Computed values

SbTe(10-10) surface in P-3m1, #164, 5.0 Å film / DFT (PBEsol) / ionisation energy: 4.6 eV
Mo3CrN4 in P-6m2, #187 / DFT-LDA (remark: doubtful: it includes the strain energy of another functional's geometry) / formation energy from the elements: -0.8 eV atom⁻¹
1T-stannic selenide, 2D form, 2 layers / PBE+D3(BJ) / cleavage energy Ecl: 0.4 J/m2
MnNbAs2 in P-3m1, #164 / MACE-MPA-0 (machine-learned potential) / B0: 81 GPa
SnGe2O6(001) surface in C2/c, #15, 7.9 Å film / HSE06@PBE / conduction band minimum below the vacuum level: 5.9 eV
ordered Mg0.4Zn0.6O in Cm, #8, Ag incorporated on the Zn sublattice (site 3 of 3), 1 in 9 / r2SCAN meta-GGA / substitutional energy: 4.1 eV
ordered Sc0.5In0.5N in P4/mmm, #123, C incorporated on the N sublattice (next to 2 In and 4 Sc), 1 in 16 / DFT-LDA (remark: doubtful) / net μ_spin per cell: 0.000 μ_B / maximum atom-resolved spin moment: 0.000 μ_B
LiAuSn2(10-10) surface in P-3m1, #164, 15.0 Å film / rev-vdW-DF2 (remark: doubtful) / work function Φ: 4.0 eV
Cd4SO3 in Pm-3m / DFT-LDA (remark: doubtful: it includes the strain energy of another functional's geometry) / mixing energy relative to CdO and CdS in the Fm-3m structure: 150.0 meV/atom
ruthenium tribromide in P6_3/mcm, #193 / optB88-vdW / density of states N(E) averaged over approximately EF ± 0.4 eV: 0.612 states/eV per atom
ordered Cd0.5Zn0.5Te(11-20) surface in P3m1, #156, 6.7 Å film / HSE06@PBE / ionisation energy: 5.9 eV
ScVSn2(100) surface in Pmn2_1, #31, 6.4 Å film / DFT (PBEsol) / density of states N(E) averaged over approximately EF ± 0.2 eV: 0.712 states/eV per atom
ordered Cd0.5Mg0.5Ga2O4 in F-43m, #216 / DFT (PBEsol) / cell length a: 8.497 Å / theoretical density: 5.885 g/cm3 / average nearest-neighbor distance: 2.007 Å / average distance between Ga and its 6 nearest neighbours: 2.008 Å
MgZn2O3 in Cmc2_1, #36, N incorporated on the O sublattice (next to 2 Mg and 2 Zn), 16.7% N / DFT (PBE) / net μ_spin per cell: 1 μ_B / maximum atom-resolved spin moment: 0.209 μ_B
GaSc3O6 in R-3, #148, neutral vacancy on the Sc sublattice (site 2 of 2), 40-atom cell, from the pure elements / SevenNet-0+D3(BJ) (machine-learned potential) / energy of formation: 12.5 eV
SnGeSi4O12 in C2, #5 / HSE06@PBE / calculated electronic band gap: 5.5 eV